DFT results

Ga6MoHf (P4/mmm, No. 123), neutral Hf antisite on the Ga site (next to 8 Ga and 4 Hf), 32-atom simulation cell by HSE06 hybrid DFT → DOS near EF (about ±0.4 eV) 0.267 states/eV per atom
AuPdCa (C2/m, No. 12), Cu substituting for Au, 1 out of 12 by HSE12s → DOS near EF (about ±0.4 eV) 0.288 states/eV per atom
Ta3HfC3 (R3m, No. 160), Ti substituting for Ta (site 3 of 3), 1 out of 12 by r²SCAN+SOC → DOS near EF (about ±0.4 eV) 0.379 states/eV per atom
InVNbC (P-3m1, No. 164), Ta substituting for Nb, 1 out of 8 by r2SCAN meta-GGA → DOS near EF (about ±0.4 eV) 0.553 states/eV per atom
Mo3TaSe6Te2 (P-6m2, No. 187), W substituting for Mo (site 1 of 2), 1 out of 12 by rVV10 (remark: doubtful: the cells may differ in a second way, such as a distortion that only some of them made, so their differences needn't come from the stated change) → DOS near EF (about ±0.4 eV) 0.240 states/eV per atom
MgScNiCu (F-43m), Cd substituting for Sc, 1 in 8 by SG4 → DOS near EF (about ±0.4 eV) 0.607 states/eV per atom
Ga4CuIr3Sr2 (P-4m2, No. 115), neutral H at an interstitial site, 30-atom simulation cell by DFT-LDA → DOS near EF (about ±0.4 eV) 0.455 states/eV per atom
Ir2Ca3Si4 (C2/m, No. 12) by HSE06 hybrid DFT → DOS near EF (about ±0.4 eV) 0.331 states/eV per atom
In3Ga3Se8 (R-3m), S substituting for Se (next to 2 Ga and 2 In), 1 in 16 by r²SCAN+D3(BJ)-ATM+SOC → DOS near EF (about ±0.4 eV) 0.264 states/eV per atom
ScHf3Zn8 (P3m1), neutral C interstitial, 36-atom cell by WC → DOS near EF (about ±0.4 eV) 0.745 states/eV per atom
AlCuPt2 (P4/mmm, No. 123), Ag substituting for Al, 1 out of 8 by r²SCAN+rVV10 → DOS near EF (about ±0.4 eV) 0.250 states/eV per atom
majindeite (Mo3Mg2O8), Bi substituting for Mg (6-fold site), 1 out of 4 by GGA-PBEsol (remark: doubtful: this method may have relaxed the cell to another structure than the given one) → DOS near EF (about ±0.4 eV) 0.128 states/eV per atom
SnAu(0 0 1) surface (Pnma, No. 62), 8.3 Å thick film by HSE06 hybrid DFT → DOS near EF (about ±0.4 eV) 0.357 states/eV per atom
Cu3Ni3Co (R3m, No. 160), Ag substituting for Cu (next to 9 Cu and 3 Ni), with 8.33% silver by r2SCAN meta-GGA → DOS near EF (about ±0.4 eV) 0.798 states/eV per atom, near-EF spin polarization -62.32 %, net spin magnetic moment per cell 16.03 μB, maximum local spin moment 1.966 μB
Cd6SSe5 (Cmmm, No. 65), neutral Cd-site vacancy (site 4 of 4), 24-atom simulation cell by r2SCAN meta-GGA → DOS near EF (about ±0.4 eV) 0.496 states/eV per atom
Au4YCa3 (Im-3m, No. 229) by r2SCAN meta-GGA → DOS near EF (about ±0.4 eV) 0.606 states/eV per atom